DFT results

Sc4AlN5 (Immm), +4.5% biaxial strain in the (001) plane by AM05 (remark: doubtful: the gap is so narrow that the bands may be crossed or inverted) -> calculated band gap 0.09 eV
Sn2LaKO6 (P4/mmm) by HSE06 -> calculated band gap 2.70 eV
WZrLi2O6 (R3), under biaxial strain of -1.5% in the (0001) plane by HSE06@PBE -> calculated band gap 5.06 eV
TiPdSi2 (P21/m), at 9 GPa by r2SCAN -> calculated band gap 0.00 eV